| crystal | system | theory | remark | lattice thermal conductivity at 200 K [W/(m K)] | lattice thermal conductivity at 400 K [W/(m K)] | lattice thermal conductivity at 600 K [W/(m K)] |
|---|---|---|---|---|---|---|
| 3C-silicon carbide | yttrium-on-silicon substitution, uncharged, spin moment 1 μ_B per defect, 1e20 defects per cm³ | HSE06 (partly with r²SCAN force constants) + T-matrix and Boltzmann transport | the same calculation in r2SCAN missed its lab check; leaves out scattering by the defect's spin or reorientation; may not be converged in the phonon mesh; from a small supercell, whose images affect the defect strongly | 238 | 157 | 118 |